Computed values

Compound & Symmetry & Case & Method & Remark & Result & experimental value \\
\hline
cubic Sc$_8$O$_7$N & #225 & - & DFT-r2SCAN & - & bulk modulus B 191 GPa & - \\
trigonal Y$_5$Mg$_4$In$_{17}$Sn$_4$N$_{30}$ & #143 & - & DFT-r2SCAN & - & theoretical band gap E$_g$ 0.97 eV & - \\
K12WO6 & Im-3m & - & DFT-r2SCAN & - & formation energy -1.24 eV atom⁻¹ & - \\
Hf2ZrB2C2 & R3m & - & DFT-r2SCAN & - & E$_{hull}$ (compound itself excluded from the hull) 46 meV atom⁻¹; DOS at the Fermi level 0.15 per eV per atom & - \\
(102)-oriented tetragonal Ta$_3$Os surface & #123 & - & DFT-r2SCAN & - & surface energy 2.86 J/m^2 & - \\
orthorhombic MgBeTi$_2$V$_2$O$_8$ & #36 & - & r²SCAN+U & - & density 4.15 g/cm³; E$_{hull}$ (compound itself excluded from the hull) 39 meV atom⁻¹ & - \\
orthorhombic ZrSnO$_4$ & #65 & - & DFT-r2SCAN & - & density 6.06 g/cm³; cohesive energy E$_c$ 6.15 eV atom⁻¹ & - \\
cubic Sc$_3$TiN$_4$ & #221 & - & G0W0 from r²SCAN & - & G0W0 electron lifetime at 2 eV 4.0 fs; G₀W₀ IMFP for 2 eV electrons 2.0 nm; G₀W₀ IMFP for 5 eV electrons 0.8 nm; τ$_h$ at 2 eV (G₀W₀) 26.2 fs; hole IMFP at 2 eV (G0W0) 12.6 nm & - \\
cubic Ta$_2$Co$_{13}$Ni$_8$B$_6$ & #225 & - & DFT-r2SCAN & - & net spin moment 0.63 Bohr magnetons per atom & - \\
trigonal Al$_5$BO$_5$ & #143 & - & DFT-r2SCAN & - & net spin moment 0.00 Bohr magnetons per atom & - \\
orthorhombic BaCdSiSe$_4$ & #43 & temperature: 300 & Boltzmann equation in PET-MAD, on a structure that the potential relaxed and DFT didn't & - & average lattice thermal conductivity at 300 K from the Boltzmann transport equation with a machine-learned potential 0.91 W m-1 K-1; maximum directional lattice thermal conductivity κ$_{lat}$ at T = 300 K (BTE with MLIP force constants) 1.05 W m-1 K-1; smallest eigenvalue of κ$_{lat}$ (ML potential, phonon BTE, T = 300 K) 0.76 W m-1 K-1; lattice thermal conductivity anisotropy ratio κ$_{max}$/κ$_{min}$ at 300 K (BTE, machine-learned potential) 1.37; directionally averaged lattice thermal conductivity κ$_L$ of the isotopically pure crystal at 300 K from the phonon BTE with an ML potential 0.92 W m-1 K-1; average fractional linewidth Γ/ω at T = 300 K from the phonon BTE with an ML potential 2.33 % & - \\
orthorhombic LiCa$_3$Al$_6$O$_{12}$ & #35 & - & DFT-r2SCAN & - & proportion of the positive part of the thermal expansion coefficient α at 300 K cancelled by phonons with Grüneisen parameter γ < 0, from the r2SCAN functional 25 %; mean linear thermal expansion coefficient at 300 K within the full quasi-harmonic approximation (r2SCAN) 4.4 ppm/K & - \\
hexagonal BaCu & #194 & - & r²SCAN+rVV10 & - & mean atomic volume 34.8 Å³ per atom & - \\
trigonal HfZrO & #157 & - & phonons alone in r²SCAN, at 300 K & - & electron mean free path λ at 300 K (r2SCAN) 7.8 nm & - \\
orthorhombic Ba$_{11}$InSb$_2$As$_7$ & #45 & - & r²SCAN+rVV10 & - & mean atomic volume 34.9 Å³ per atom & - \\
(110)-oriented cubic HfIrSn surface & #216 & - & DFT-r2SCAN & - & work function φ 4.19 eV & - \\
ZrNb2 & Fd-3m & - & r²SCAN+D4 & - & theoretical band gap E$_g$ 0.00 eV & - \\
Hg4As6O11 & C2/c & - & r²SCAN+rVV10 & - & net spin moment 0.00 Bohr magnetons per atom & - \\
tetragonal HfSnGeO$_6$ & #102 & - & r²SCAN with the gap of HSE06, with independent particles & - & largest principal refractive index in the long-wavelength limit 2.03; E$_0$ (Wemple-DiDomenico model) 10.3 eV & - \\
RbLi2I3 & Pmn21 & - & DD-r²SCANH with spin-orbit coupling & - & theoretical band gap E$_g$ 5.91 eV & - \\
tetragonal LiScO$_2$ & #141 & - & DFT-r2SCAN & - & bulk modulus B 131 GPa & - \\
(11-20)-oriented rhombohedral PbGe$_4$Te$_5$ surface & #160 & - & r²SCAN+rVV10 & - & surface energy 0.45 J/m^2 & - \\
monoclinic ordered Cs$_{1.5}$K$_{0.5}$NaYOF$_5$ & #15 & - & DFT-HSE06 & - & theoretical band gap E$_g$ 5.25 eV & - \\
(101)-oriented tetragonal Ba$_2$Gd$_2$O$_5$ surface & #99 & - & DFT-r2SCAN & may be polar & surface energy 0.75 J/m^2 & - \\
BiSb3 & R-3m & - & DFT-r2SCAN & - & theoretical band gap E$_g$ 0.00 eV & - \\
NaSrHgBi & P4/nmm & - & strained cells' levels (r²SCAN, without spin-orbit coupling) & - & hole deformation potential Ξ$_h$ 1.7 eV & - \\
tetragonal Co$_3$Be$_{13}$Al$_2$ & #119 & - & DFT-r2SCAN & - & net spin moment 0.00 Bohr magnetons per atom & - \\
orthorhombic PbHfS$_3$ & #62 & - & r²SCAN+rVV10 & - & net spin moment 0.00 Bohr magnetons per atom & - \\
CdGa2SiP4 & I-4 & - & DFT-r2SCAN & - & bulk modulus B 85 GPa & - \\
Mo3C2 & C2/m & - & DFT-r2SCAN & - & theoretical band gap E$_g$ 0.00 eV & Mo3C2 (phase not stated): band gap 0 eV (metallic, no gap) \\
orthorhombic TlCuHfTe$_3$ & #62 & - & r²SCAN+rVV10 & - & largest eigenvalue of κ$_{lat}$ (r2SCAN, phonon BTE, T = 300 K) 0.81 W m-1 K-1 & - \\
trigonal NiTiTe$_2$ & #164 & - & DFT-r2SCAN & - & theoretical band gap E$_g$ 0.00 eV & - \\